Computed values

Q: What does r2SCAN+rVV10 give for Rb2SrMgBi2 in Pmc21?
A: The magnetic moment per atom is 0.00 Bohr magnetons per atom.

Q: What does r²SCAN give for RaPb4WO8 in P-4n2, tetragonal?
A: The E_form is -1.88 eV/atom.

Task: estimate the r²SCAN result for Mg6Ni7Be16 in Fm-3m, cubic.
Answer: E_form -0.20 eV/atom

Q: What does r²SCAN give for Rb2NaRhF6 in Fm-3m, cubic?
A: The magnetic moment per atom is 0.00 Bohr magnetons per atom.